Computed values

| Compound | Space group | Case | Functional | Result |
|---|---|---|---|---|
| GaAl2Ni3Fe3Ta3 | Imm2 | - | GGA-PBEsol | net magnetic moment 0.3 μB per atom |
| SnZr2 | P4/nmm | - | HSE | volume 23 Å³ per atom |
| CoZn3N | P4/mmm | - | DFT-LDA | density of states within about 0.2 eV of the Fermi level 0.452 states/eV per atom; spin polarisation near the Fermi level -2.08 %; largest spin moment on one atom 0.419 μB |
| IrFe4 | I4/m | +3% strain along the [110] axis, no transverse cell relaxation | PBEsol+DMFT | largest lasting moment of a d shell in the paramagnet 2.298 μB; largest instantaneous moment of a d shell 2.633 μB |